Ni3Pd4 (105) [I4/mmm, No. 139]
functional: DFT-r2SCAN
surface energy σ: 1.65 J/m^2